First-principles data

Task: estimate the SCAN result for Ti3NbC2N2 (P4mm).
Answer: formation enthalpy -1.41 eV per atom

Task: estimate the PET-MAD-S 1.6 (machine-learned potential) result for Rb2Cs2Zn4As3P (Cm).
Answer: formation enthalpy -0.58 eV per atom